Simulation summary

According to r²SCAN+SOC, a neutral Au vacancy (site 1 of 4) in La3Au8Al3 in P-1 (28-atom cell, from the pure elements) (remark: doubtful: it includes the strain energy of another functional's geometry) has an E_f of 1.14 eV.